DFT results

Task: estimate the transition-state theory on optB88-vdW//r²SCAN+rVV10 result for MoCl5 adsorbed on a full inhibitor layer of imidazole (bound by imidazole → C3H3N2* + ½ H2; 6.1 per nm²), less one molecule per cell, on bare W(110) slab (1.48 nm² supercell, gas pressure 10 Pa) (remark: not checked against measurements; each molecule is taken to wait as the bound ion; the adsorbed precursor is ionized, so this holds only at about one per cell; the inhibitors move aside, over an unknown barrier; with estimated vibrations).
Answer: base-10 logarithm of the equilibrium fractional coverage of the intact adsorbate at 400 °C, without reactions 0.0

Q: What does transition-state theory on r²SCAN+rVV10 give for the reaction AlHMe2 → AlHMe* + Me* (AlHMe2 = hydridodimethylaluminium) at a full inhibitor layer of butanethiol (bound by BuSH → C4H9S* + ½ H2; 6.1 per nm²) on bare Cu(111) slab (1.48 nm² supercell, gas pressure 10 Pa) (remark: not checked against measurements; from a constrained structure, not a true saddle; the inhibitors move aside, over an unknown barrier; the product can fall back, so it assumes a further step that takes 1 s; the top may be a constrained point on the way into the layer; with estimated vibrations)?
A: The log10(net TOF / s⁻¹) at 150 °C, without competing reactions is -21.1, the log10(net TOF / s⁻¹) at 250 °C, without competing reactions is -19.4 and the log10(net TOF / s⁻¹) at 350 °C, without competing reactions is -18.2.

Q: What does transition-state theory on r²SCAN+rVV10 give for MoCl5 adsorbed on a full inhibitor layer of methanesulfonic acid (bound by MeSO3H → CH3SO3* + ½ H2; 5.6 per nm²), less one molecule per cell, on clean TiN(100) surface (1.78 nm² supercell, gas pressure 10 Pa) (remark: not checked against measurements; each molecule is taken to wait as the bound ion; the adsorbed precursor is ionized, so this holds only at about one per cell; with estimated vibrations)?
A: The base-10 logarithm of the equilibrium fractional coverage of the intact adsorbate at 400 °C, without reactions is -1.8.

Task: estimate the r²SCAN+rVV10 result for tricarbonyl(trimethylenemethane)ruthenium adsorbed on a full inhibitor layer of pyridine (bound by pyridine → pyridine*; 1.9 per nm²), less one molecule per cell, on OH-terminated disordered RuO₂ layer on Ru(0001) at 3.8 OH/nm², modelling native ruthenium oxide (surface cell area 1.57 nm²) (remark: one patch of a glass that a learned potential made).
Answer: d_min(Ru_molecule–O_surface) 2.18 angstrom, d_min(C_molecule–Ru_surface) 2.13 angstrom, precursor Ru height above the top non-hydrogen atom of the undisturbed layer -2.6 angstrom and net Bader charge on the adsorbed molecule 0.50 e

Task: estimate the transition-state theory on optB88-vdW//r²SCAN+rVV10 result for the reaction O-H* + HfCl4 → O-HfCl3* + HCl at a full inhibitor layer of 3-hexyne (bound by hexyne + H* → C6H11*; 2.8 per nm²) on Co native oxide surface model: wurtzite CoO(0001), 5.7 OH/nm², all bridging (1.40 nm² supercell, gas pressure 10 Pa) (remark: not checked against measurements; from a constrained structure, not a true saddle; the separated products may be too high; the true top may be higher; this method nearly closes the oxide's gap; with estimated vibrations).
Answer: log10(net TOF / s⁻¹) at 150 °C, without competing reactions -5.7, log10(net TOF / s⁻¹) at 250 °C, without competing reactions -4.8 and log10(net TOF / s⁻¹) at 350 °C, without competing reactions -4.2

Q: What does transition-state theory on rev-vdW-DF2//r²SCAN+rVV10 give for the reaction O-H* + Ru(EtCp)2 → O-Ru(EtCp)* + EtCpH (Ru(EtCp)2 = bis(ethylcyclopentadienyl)ruthenium) on hydroxylated rutile SnO₂(110), with 4.7 terminal OH and 4.7 bridging OH per nm² (1.29 nm² supercell, gas pressure 10 Pa) (remark: this method missed its lab check on sticking probabilities; an electron probably moves on adsorption; sensitive to the slab's thickness)?
A: The kB T² d ln k/dT for the reaction from the adsorbed state at 250 °C is 1.95 eV and the log10 of the first-order rate constant for reaction of the adsorbed species, in s⁻¹, at 250 °C is -5.3.

Q: What does transition-state theory on optB88-vdW//r²SCAN+rVV10 give for H2O adsorbed on a full inhibitor layer of chlorotrimethylsilane (bound by SiMe3Cl → SiC3H8Cl* + ½ H2; 2.5 per nm²) on bare Ru(0001) slab (1.57 nm² supercell, gas pressure 10 Pa) (remark: r2SCAN+rVV10 missed its lab check on layers' densities and losses; includes a rearrangement of the surface; some of the layer's molecules broke further as it was packed)?
A: The base-10 logarithm of the equilibrium fractional coverage of the intact adsorbate at 250 °C, without reactions is -7.7.

Q: What does transition-state theory on HSE06-D3(BJ)//r²SCAN+rVV10 give for the reaction MoCl5 → MoCl4* + Cl* on (001)-oriented monoclinic HfO₂ with an aminated surface of 3.8 NH₂ bridges and 3.8 OH bridges per nm² (1.06 nm² supercell, gas pressure 10 Pa) (remark: r2SCAN+rVV10 missed its lab check on sticking probabilities; a higher saddle may lie on the way; an unconfirmed saddle; the adsorbed molecule has a nearly broken bond; the product can fall back, so it assumes a further step that takes 1 s; the saddle may be that of another motion; the slab has a lower form; with estimated vibrations)?
A: The log10(net TOF / s⁻¹) at 150 °C, without competing reactions is 0.8, the log10(net TOF / s⁻¹) at 250 °C, without competing reactions is 0.8, the log10(net TOF / s⁻¹) at 350 °C, without competing reactions is 0.8 and the log10(net TOF / s⁻¹) at 450 °C, without competing reactions is 0.4.

Q: What does transition-state theory on r²SCAN+rVV10 give for the reaction [C3H4F3S]* + MoO2Cl2 → Cl* + [C3H4F3S]MoO2Cl at a full inhibitor layer of CF3C2H4SH (bound by CF3C2H4SH → C3H4SF3* + ½ H2; 5.9 per nm²) on bare Mo(110) slab (1.54 nm² supercell, gas pressure 10 Pa) (remark: not checked against measurements; from a constrained structure, not a true saddle; the top may be a constrained point on the way into the layer; with estimated vibrations)?
A: The log10(net TOF / s⁻¹) at 250 °C, without competing reactions is -30.6, the log10(net TOF / s⁻¹) at 400 °C, without competing reactions is -23.9 and the log10(net TOF / s⁻¹) at 550 °C, without competing reactions is -19.7.

Task: estimate the HSE06-D3(BJ)//r²SCAN+rVV10 result for the reaction [C6H6N]* + Ru(tmm)(CO)3 → [C6H6N]Ru(tmm)(CO)2* + CO (Ru(tmm)(CO)3 = tricarbonyl(trimethylenemethane)ruthenium) at a full inhibitor layer of aniline (bound by aniline + OH* → C6H6N* + H2O; 4.3 per nm²) on a-InGaZnO₄ with an OH site density of 6.9 sites/nm² (surface cell area 1.16 nm²) (remark: not checked against measurements; from a constrained structure, not a true saddle; one patch of a glass that a learned potential made; the slab has a lower form).
Answer: transition-state level, with the zero of energy at the separated reactants 3.76 eV and reaction barrier from the adsorbed state 4.32 eV

Task: estimate the transition-state theory on rev-vdW-DF2//r²SCAN+rVV10 result for the reaction O-H* + GaCl3 → O-GaCl2* + HCl at a full inhibitor layer of aniline (bound by aniline + OH* → C6H6N* + H2O; 4.5 per nm²) on amorphous Al2O3 with 7.2 OH per nm² (1.11 nm² cell, gas at 10 Pa) (remark: not checked against measurements; from a constrained structure, not a true saddle; one patch of a glass that a learned potential made; the slab has a lower form; the top may be a constrained point on the way into the layer; with estimated vibrations).
Answer: log10(net TOF / s⁻¹) at 150 °C, without competing reactions -16.4, log10(net TOF / s⁻¹) at 250 °C, without competing reactions -13.7 and log10(net TOF / s⁻¹) at 350 °C, without competing reactions -11.9

Q: What does transition-state theory on optB88-vdW//r²SCAN+rVV10 give for tricarbonyl(trimethylenemethane)ruthenium adsorbed on bare tetragonal W₂N(001), β-Mo₂N-type (1.46 nm² supercell, gas pressure 10 Pa) (remark: not checked against measurements; its electronic state is in doubt; the adsorbed molecule has a nearly broken bond; the slab has a lower form)?
A: The base-10 logarithm of the equilibrium fractional coverage of the intact adsorbate at 250 °C, without reactions is 0.0.